DFT results

Crystal; Symmetry; System; Theory; Remark; Result; experiment
tetragonal ScGeTaO6; P4_2nm, No. 102; (100) facet, 4.6 Å film; PBEsol; -; ionization energy 7.82 eV; -
K2GeF6; Fm-3m; (110) surface, 11.6 Å film; HISS; -; calculated smallest direct gap 9.716 eV; -
rhombohedral Au2AgZn4; R-3m, No. 166; (0001) facet, 13.8 Å film; GAM; -; surface energy 0.54 J/m²; -
Ta3Mo2Fe; P4/mmm; (110) surface, 8.9 Å film; HSE06; -; work function 4.78 eV; -
HfPdCuIn; F-43m; (110) surface, 13.6 Å film; r2SCAN; -; work function 4.29 eV; -
trigonal YScAu2Ge2; P3m1, No. 156; -; PBEsol; -; "elastic constant C33 145.9 GPa; elastic constant C44 60.16 GPa; Poisson's ratio (Hill average) 0.292; longitudinal speed of sound in a polycrystal 4.309 km/s; transverse speed of sound in a polycrystal 2.335 km/s; elastic Debye temperature 289.5 K"; -
tetragonal TiAu2; I4/mmm, No. 139; point defect Y_Ti, 1 in 9; r2SCAN; -; "density of states within about 0.4 eV of the Fermi level 0.501 states/eV per atom; spin polarisation near the Fermi level 38.66 %; net spin moment of the cell 4.336 μB; largest spin moment on one atom 0.608 μB"; -
rhombohedral PtAu3; R-3m, No. 166; -; LDA; doubtful: it includes the strain energy of another functional's geometry; formation energy 0.04 eV per atom; -
BaPt2Ga2; P4/nmm; (100) surface, 8.9 Å film; PBEsol; -; density of states within about 0.2 eV of the Fermi level 0.461 states/eV per atom; -
SiTe; P-3m1; sheet, 2 layers; r2SCAN+rVV10; -; density of states within about 0.2 eV of the Fermi level 0.117 states/eV per atom; -
orthorhombic AgZn4; Immm, No. 71; (001) facet, 13.6 Å film; r2SCAN; -; density of states within about 0.2 eV of the Fermi level 0.286 states/eV per atom; -
rhombohedral ordered Ca2NCl0.5I0.5; R-3m, No. 166; point defect O_N, 1 in 8; MACE-MPA-0 (machine-learned potential); -; substitution energy -3.18 eV; -
hexagonal Sc3Zn4Si2; P-62m, No. 189; (10-10) facet, 16.7 Å film; r2SCAN; -; surface energy 1.59 J/m²; -
tetragonal Sc3Zn2Ga; P4/mmm, No. 123; -; PBEsol; -; lowest optical phonon at the zone centre (negative if imaginary) 110.8 cm⁻¹; -
monoclinic Sr2Ni6Sn; C2/m, No. 12; -; r2SCAN+rVV10; -; volume 16.5 Å³ per atom; -
monoclinic CrGaF4; C2/c, No. 15; point defect Sn_Ga, 1 in 6; r2SCAN; -; "lattice constant a 12.51 Å; lattice constant b 4.931 Å; lattice constant c 5.467 Å; mean distance from the doped site to its 4 nearest neighbours 2.266 Å; change in volume per atom 1.008 %"; -
tetragonal InP; P4_2/mnm, No. 136; (100) facet, 14.3 Å film; HSE06; -; electron affinity 3.93 eV; InP (F-43m): electron affinity = 4.3 eV ((100) face, cleaned and annealed surface, UV photoemission)
zinc-blende InN; -; point defect Ru_In, 1 in 16; vdW-DF3-opt1; -; calculated gap between filled and empty levels 0.000 eV; -
monoclinic Ga3Al3N5P; Pm, No. 6; point defect V_N^0 (site 5 of 5), 24-atom cell; optB86b-vdW; -; calculated gap between filled and empty levels 0.000 eV; -
Mo3Al8; C2/m; V substituting for Mo (11-fold site), 1 in 9; mBEEF; doubtful: it includes the strain energy of another functional's geometry; substitution energy 0.63 eV; -
Mn2AuN; R-3m; -; LDA; doubtful: it includes the strain energy of another functional's geometry; formation energy -0.29 eV per atom; -
hexagonal FeAl6Ge2; P-62m, No. 189; -; HSE06; doubtful: it includes the strain energy of another functional's geometry; formation energy 0.03 eV per atom; -
MgScGa; Pnma; (010) surface, 8.7 Å film; PBEsol; -; density of states within about 0.2 eV of the Fermi level 0.833 states/eV per atom; -
tetragonal VAgGa; P4/nmm, No. 129; point defect W_V, 1 in 8; PBEsol; -; density of states within about 0.4 eV of the Fermi level 0.469 states/eV per atom; -